compound & space group & case & method & remark & result \\
\hline
tetragonal In4SSeSn2 & I-4 & - & WC & doubtful: it includes the strain energy of another functional's geometry & mixing energy relative to In2SnSe and In2SnS in the I-42d structure 1.012 meV per atom \\
TlNbO4 & Pnc2 & on the lattice of InNbO4 & HSE06 & - & calculated direct band gap 3.843 eV \\